{"compound": "L12 AlFe3", "space_group": "Pm-3m, cubic", "measured": "AlFe3 (Fm-3m): saturation moment per atom 1.3 μB", "method": "PBEsol", "magnetic moment per atom [μB per atom]": 1.68}